transition-state theory on PBEsol gives a single Hf adatom on Rh(110) (remark: the same calculation in r2SCAN+rVV10 missed its lab check on barriers; the adatom is metastable, as it's lower once it enters or rearranges the surface) a jump rate per path in the next-easiest direction after the easiest at 25 °C of 2.2e-19 s⁻¹, a jump rate per path in the next-easiest direction after the easiest at 100 °C of 3.4e-13 s⁻¹, a jump rate per path in the next-easiest direction after the easiest at 250 °C of 3.7e-06 s⁻¹ and a jump rate per path in the next-easiest direction after the easiest at 400 °C of 0.030 s⁻¹.
transition-state theory on rev-vdW-DF2 with r²SCAN+rVV10's prefactor gives one adsorbed Ag atom on the bare (110) surface of NiAl (remark: the same calculation in r2SCAN+rVV10 missed its lab check on barriers) a jump rate per path in the next-easiest direction after the easiest at 25 °C of 3e+07 s⁻¹, a jump rate per path in the next-easiest direction after the easiest at 100 °C of 2.6e+08 s⁻¹, a jump rate per path in the next-easiest direction after the easiest at 250 °C of 3.1e+09 s⁻¹ and a jump rate per path in the next-easiest direction after the easiest at 400 °C of 1.2e+10 s⁻¹.
transition-state theory on HSE06//r²SCAN+rVV10 with r²SCAN+rVV10's prefactor predicts that a single indium adatom on the clean (100) surface of silicon with a p(2×2) buckled-dimer reconstruction (remark: the same calculation in r2SCAN+rVV10 missed its lab check on barriers; may depend on the cell and k-mesh) has a jump rate per path in the next-easiest direction after the easiest at 25 °C of 1.6e+07 s⁻¹, a jump rate per path in the next-easiest direction after the easiest at 100 °C of 1.8e+08 s⁻¹, a jump rate per path in the next-easiest direction after the easiest at 250 °C of 2.8e+09 s⁻¹ and a jump rate per path in the next-easiest direction after the easiest at 400 °C of 1.3e+10 s⁻¹.
transition-state theory on PBEsol with r²SCAN+rVV10's prefactor predicts that isolated Ni(ads) on biaxially strained Cu(110) (ε = −1.5%, compressive) (remark: not checked against measurements) has a jump rate per path in the next-easiest direction after the easiest at 25 °C of 1.2e-18 s⁻¹, a jump rate per path in the next-easiest direction after the easiest at 100 °C of 1.7e-12 s⁻¹, a jump rate per path in the next-easiest direction after the easiest at 250 °C of 1.7e-05 s⁻¹ and a jump rate per path in the next-easiest direction after the easiest at 400 °C of 0.14 s⁻¹.
transition-state theory on PBEsol with r²SCAN+rVV10's prefactor predicts that one adsorbed O atom on the bare (110) surface of InP (remark: the same calculation in r2SCAN+rVV10 missed its lab check on barriers) has a jump rate per path in the next-easiest direction after the easiest at 25 °C of 3.5e-19 s⁻¹, a jump rate per path in the next-easiest direction after the easiest at 100 °C of 6.5e-13 s⁻¹, a jump rate per path in the next-easiest direction after the easiest at 250 °C of 9.4e-06 s⁻¹ and a jump rate per path in the next-easiest direction after the easiest at 400 °C of 0.089 s⁻¹.
transition-state theory on PBEsol predicts that a lone Sb ad-atom on Ru(10-10) (remark: the same calculation in r2SCAN+rVV10 missed its lab check on barriers) has a jump rate per path in the next-easiest direction after the easiest at 25 °C of 6.1e-09 s⁻¹, a jump rate per path in the next-easiest direction after the easiest at 100 °C of 8.1e-05 s⁻¹, a jump rate per path in the next-easiest direction after the easiest at 250 °C of 4.1 s⁻¹ and a jump rate per path in the next-easiest direction after the easiest at 400 °C of 1600 s⁻¹.
transition-state theory on r²SCAN+rVV10 with rev-vdW-DF2's prefactor predicts that a single N adatom on bare RuO2(110) (remark: this method missed its lab check on barriers; the adatom is metastable, as it's lower once it enters or rearranges the surface; the slab's magnetism may be an artefact) has a jump rate per path in the next-easiest direction after the easiest at 25 °C of 1.9e-16 s⁻¹, a jump rate per path in the next-easiest direction after the easiest at 100 °C of 9.5e-11 s⁻¹, a jump rate per path in the next-easiest direction after the easiest at 250 °C of 0.00030 s⁻¹ and a jump rate per path in the next-easiest direction after the easiest at 400 °C of 1.2 s⁻¹.